First-principles data

r2SCAN gives RhGa4 [P-42_1c, tetragonal] a mean atomic volume of 16 Å3/atom.